With LAK on r2SCAN geometries, we obtain for an O atom (bonded to 3 Ga; 3.08 Å from the defect) at an O vacancy (charge +2; the missing O was bonded to 2 Ga and 1 Zn; nearest metals Zn at 1.8 Å, Ga at 2.1 Å, Ga at 2.6 Å, Zn at 3.0 Å and Ga at 3.3 Å) in amorphous ternary oxide containing gallium and zinc in a mole ratio of 2 to 1 (remark: such values missed their lab check; a learned potential made the glass) a quadrupole coupling C_Q of ¹⁷O of 6.00 MHz.

Calculations on an O atom (bonded to 2 Ga and 1 Zn; 2.93 Å from the defect) at an O vacancy holding one H (charge +1; as H on metal; the missing O was bonded to 1 Ga and 3 Zn; nearest metals Zn at 1.7 Å, Zn at 2.0 Å, Ga at 2.1 Å, Zn at 2.9 Å and Ga at 3.4 Å) in amorphous Ga-Zn oxide (Ga:Zn = 1:1) with HSE06 on r2SCAN geometries (remark: such values missed their lab check; a learned potential made the glass) yield a quadrupole coupling C_Q of ¹⁷O of 6.08 MHz.

With r2SCAN, we obtain for an O atom (bonded to 4 Zn; 2.82 Å from the defect) at interstitial H (charge -1; as H on metal; nearest metals Zn at 1.6 Å, Zn at 1.8 Å, Zn at 3.0 Å, Zn at 3.0 Å and Zn at 3.2 Å) in amorphous ternary oxide containing gallium and zinc in a mole ratio of 1 to 5 (remark: such values missed their lab check; a learned potential made the glass; usually not the lowest form at this charge) a quadrupole coupling C_Q of ¹⁷O of -3.08 MHz and a field-gradient asymmetry η of 0.12.

With r2SCAN, we obtain for an O atom (bonded to 1 In and 2 Ga; 3.56 Å from the defect) (the higher in coupling of 2 such) at an O vacancy holding one H (charge +1; as H on metal; the missing O was bonded to 3 Ga; nearest metals Ga at 1.8 Å, Ga at 1.9 Å, Ga at 2.2 Å, Ga at 3.6 Å and Ga at 3.8 Å) in amorphous ternary oxide containing indium and gallium in a mole ratio of 1 to 5 (remark: such values missed their lab check; a learned potential made the glass) a quadrupole coupling C_Q of ¹⁷O of 5.54 MHz and a field-gradient asymmetry η of 0.13.

Calculations on an O atom (bonded to 1 Ga and 2 Zn; 3.47 Å from the defect) at interstitial H (charge -1; as H on metal; nearest metals In at 1.9 Å, In at 2.0 Å, In at 3.0 Å, Zn at 3.5 Å and Zn at 3.6 Å) in a-InGaZnO (In:Ga:Zn = 2:1:3) with HSE06 on r2SCAN geometries (remark: such values missed their lab check; a learned potential made the glass; usually not the lowest form at this charge; includes a lasting rearrangement of the glass) yield a quadrupole coupling C_Q of ¹⁷O of 4.46 MHz.

Calculations on an O atom (bonded to 1 In, 1 Ga and 2 Zn; 3.00 Å from the defect) at an O vacancy (charge 0; the missing O was bonded to 2 In and 1 Ga; nearest metals Zn at 1.5 Å, Ga at 1.8 Å, In at 2.2 Å, In at 2.4 Å and In at 3.7 Å) in amorphous In-Ga-Zn oxide (In:Ga:Zn = 1:2:1) with HSE06 on r2SCAN geometries (remark: such values missed their lab check; a learned potential made the glass) yield a quadrupole coupling C_Q of ¹⁷O of 3.29 MHz.

Calculations on an O atom (bonded to 3 In; 3.38 Å from the defect) at interstitial H (charge -1; as a hydroxyl; nearest metals Ga at 2.3 Å, In at 2.4 Å, In at 2.5 Å, In at 2.7 Å and In at 2.8 Å) in amorphous ternary oxide containing indium and gallium in a mole ratio of 2 to 1 with HSE06 on r2SCAN geometries (remark: such values missed their lab check; a learned potential made the glass; it may ionize in a larger cell; metals trap two of the electrons, and in HSE06 such forms are almost never as stable as charge +1) yield a quadrupole coupling C_Q of ¹⁷O of -3.92 MHz.

Calculations on an O atom (bonded to 4 In; 3.26 Å from the defect) at interstitial H (charge +1; as a hydroxyl; nearest metals In at 2.6 Å, Ga at 2.7 Å, In at 2.7 Å, In at 2.9 Å and In at 3.0 Å) in a-InGaZnO (In:Ga:Zn = 3:1:1) with LAK on r2SCAN geometries (remark: such values missed their lab check; a learned potential made the glass) yield a quadrupole coupling C_Q of ¹⁷O of 2.18 MHz.

Calculations on an O atom (bonded to 1 In and 2 Ga; 2.32 Å from the defect) at interstitial H (charge -1; as a hydroxyl; nearest metals Ga at 2.4 Å, Ga at 2.6 Å, In at 2.6 Å, Ga at 2.7 Å and In at 3.0 Å) in amorphous ternary oxide containing indium and gallium in a mole ratio of 1 to 2 with r2SCAN (remark: such values missed their lab check; a learned potential made the glass; metals trap two of the electrons, and in HSE06 such forms are almost never as stable as charge +1) yield a quadrupole coupling C_Q of ¹⁷O of 5.10 MHz and a field-gradient asymmetry η of 0.61.

Calculations on an O atom (bonded to 2 Ga and 1 Zn; 3.74 Å from the defect) at interstitial H (charge -1; as a hydroxyl; nearest metals Ga at 2.2 Å, Zn at 2.5 Å, Ga at 2.5 Å, Ga at 2.7 Å and Ga at 3.1 Å) in amorphous ternary oxide containing gallium and zinc in a mole ratio of 5 to 1 with HSE06 on r2SCAN geometries (remark: such values missed their lab check; a learned potential made the glass; metals trap two of the electrons; includes a lasting rearrangement of the glass) yield a quadrupole coupling C_Q of ¹⁷O of -5.04 MHz.

Calculations on an O atom (of a hydroxyl; neighbours Zn at 1.97 Å (which has 5 O), Zn at 2.16 Å (4 O), In at 2.22 Å (6 O); H at 0.984 Å; 0.98 Å from the defect) at interstitial H (charge +1; as a hydroxyl; nearest metals Zn at 2.4 Å, In at 2.5 Å, Zn at 2.5 Å, Ga at 2.6 Å and Zn at 2.7 Å) in a-InGaZnO (In:Ga:Zn = 3:2:1) with r2SCAN (remark: such values missed their lab check; a learned potential made the glass) yield a quadrupole coupling C_Q of ¹⁷O of -4.92 MHz and a field-gradient asymmetry η of 0.76.

With LAK on r2SCAN geometries, we obtain for an O atom (bonded to 1 Ga and 3 Zn; 2.88 Å from the defect) at an O vacancy holding one H (charge -1; as H on metal; the missing O was bonded to 1 Ga and 2 Zn; nearest metals Zn at 1.5 Å, Ga at 1.6 Å, Zn at 1.9 Å, Ga at 3.2 Å and Zn at 3.2 Å) in amorphous ternary oxide containing gallium and zinc in a mole ratio of 1 to 2 (remark: such values missed their lab check; a learned potential made the glass; metals trap two of the electrons, and in HSE06 such forms are almost never as stable as charge +1; the sign means little, as η is near 1) a quadrupole coupling C_Q of ¹⁷O of -2.02 MHz.

With HSE06 on r2SCAN geometries, we obtain for an O atom (of a hydroxyl; neighbours In at 2.12 Å (which has 6 O), In at 2.24 Å (4 O), In at 2.50 Å (6 O); H at 1.003 Å; 1.0 Å from the defect) at interstitial H (charge -1; as a hydroxyl; nearest metals Zn at 2.4 Å, In at 2.6 Å, In at 2.9 Å, In at 3.0 Å and In at 3.0 Å) in amorphous In-Zn oxide (In:Zn = 5:1) (remark: such values missed their lab check; a learned potential made the glass; the structure isn't a minimum in HSE06; it may ionize in a larger cell; metals trap two of the electrons, and in HSE06 such forms are almost never as stable as charge +1; includes a lasting rearrangement of the glass) a quadrupole coupling C_Q of ¹⁷O of -4.65 MHz and a field-gradient asymmetry η of 0.52.

Calculations on an O atom (bonded to 4 In; 2.91 Å from the defect) at an O vacancy (charge +2; the missing O was bonded to 3 In; nearest metals In at 2.0 Å, In at 2.3 Å, Zn at 3.3 Å, In at 3.3 Å and In at 3.6 Å) in amorphous ternary oxide containing indium and zinc in a mole ratio of 2 to 1 with LAK on r2SCAN geometries (remark: such values missed their lab check; a learned potential made the glass; the structure isn't a minimum in HSE06; includes a lasting rearrangement of the glass) yield a quadrupole coupling C_Q of ¹⁷O of 1.99 MHz.

With HSE06 on r2SCAN geometries, we obtain for an O atom (bonded to 1 In, 1 Ga and 2 Zn at 1.89 to 2.23 Å) in amorphous In-Ga-Zn oxide (In:Ga:Zn = 1:1:2) (defect-free, quenched sample 8) (remark: such values missed their lab check; a learned potential made the glass) a quadrupole coupling C_Q of ¹⁷O of -1.75 MHz.

With HSE06 on r2SCAN geometries, we obtain for an O atom (bonded to 2 In and 1 Ga at 1.84 to 2.10 Å) in amorphous In-Ga-Zn oxide (In:Ga:Zn = 2:3:1) (defect-free, quenched sample 7) (remark: such values missed their lab check; a learned potential made the glass) a quadrupole coupling C_Q of ¹⁷O of 4.25 MHz.

With HSE06 on r2SCAN geometries, we obtain for an O atom (bonded to 2 Ga and 1 Zn; 3.42 Å from the defect) at an O vacancy holding two H (charge 0; as two H on metals; the missing O was bonded to 2 Ga and 1 Zn; nearest metals Ga at 1.8 Å, Ga at 2.4 Å, Zn at 2.6 Å, Ga at 3.0 Å and Ga at 3.6 Å) in a-InGaZnO (In:Ga:Zn = 1:4:1) (remark: such values missed their lab check; a learned potential made the glass; includes a lasting rearrangement of the glass) a quadrupole coupling C_Q of ¹⁷O of 5.18 MHz.

Calculations on an O atom (bonded to 2 In, 1 Ga and 1 Zn; 3.85 Å from the defect) at interstitial H (charge +1; as a hydroxyl; nearest metals In at 2.5 Å, In at 2.6 Å, In at 2.6 Å, In at 2.7 Å and Ga at 2.8 Å) in a-InGaZnO (In:Ga:Zn = 4:1:1) with r2SCAN (remark: such values missed their lab check; a learned potential made the glass) yield a quadrupole coupling C_Q of ¹⁷O of -3.39 MHz and a field-gradient asymmetry η of 0.75.

With HSE06 on r2SCAN geometries, we obtain for an O atom (bonded to 3 In at 2.09 to 2.17 Å) in amorphous form of In₂O₃ (defect-free, quenched sample 5) (remark: such values missed their lab check; a learned potential made the glass) a quadrupole coupling C_Q of ¹⁷O of 4.23 MHz.

Calculations on an O atom (bonded to 1 In and 2 Ga at 1.86 to 2.15 Å) (the lower in coupling of 2 such) in amorphous ternary oxide containing indium and gallium in a mole ratio of 1 to 1 (defect-free, quenched sample 6) with r2SCAN (remark: such values missed their lab check; a learned potential made the glass) yield a quadrupole coupling C_Q of ¹⁷O of 4.30 MHz and a field-gradient asymmetry η of 0.08.

Calculations on an O atom (bonded to 3 In; to 4 In without the defect; 3.32 Å from the defect) at an O vacancy holding two H (charge 0; as two H on metals; the missing O was bonded to 1 In, 2 Ga and 1 Zn; nearest metals Ga at 1.7 Å, Zn at 1.8 Å, In at 2.2 Å, Ga at 3.1 Å and In at 3.7 Å) in a-InGaZnO (In:Ga:Zn = 2:1:1) with LAK on r2SCAN geometries (remark: such values missed their lab check; a learned potential made the glass) yield a quadrupole coupling C_Q of ¹⁷O of 2.77 MHz.

Calculations on an O atom (bonded to 1 In, 1 Ga and 1 Zn; 3.09 Å from the defect) at an O vacancy with one H 2.4 Å away (charge -1; as H on metal; the missing O was bonded to 1 Ga and 2 Zn; the metals nearest to the vacant site are Zn at 1.5 Å, Ga at 1.6 Å, Zn at 1.6 Å, Zn at 3.5 Å and Ga at 3.6 Å) in amorphous InGaZnO4 of low density (5.24 g/cm³) with LAK on r2SCAN geometries (remark: such values missed their lab check; a learned potential made the glass; metals trap two of the electrons, and in HSE06 such forms are almost never as stable as charge +1) yield a quadrupole coupling C_Q of ¹⁷O of 4.74 MHz.

Calculations on an O atom (bonded to 4 In; 3.51 Å from the defect) at interstitial H (charge +1; as a hydroxyl; nearest metals In at 2.6 Å, In at 2.7 Å, In at 2.8 Å, Zn at 3.0 Å and In at 3.1 Å) in amorphous In-Zn oxide (In:Zn = 1:1) with r2SCAN (remark: such values missed their lab check; a learned potential made the glass) yield a quadrupole coupling C_Q of ¹⁷O of -1.49 MHz and a field-gradient asymmetry η of 0.79.

Calculations on an O atom (bonded to 3 In and 1 Zn; 3.15 Å from the defect) at an O vacancy (charge +2; the missing O was bonded to 3 In and 1 Zn; nearest metals In at 2.3 Å, In at 2.4 Å, In at 2.7 Å, Zn at 2.8 Å and Zn at 3.2 Å) in amorphous In-Zn oxide (In:Zn = 1:5) with r2SCAN (remark: such values missed their lab check; a learned potential made the glass) yield a quadrupole coupling C_Q of ¹⁷O of -2.47 MHz and a field-gradient asymmetry η of 0.77.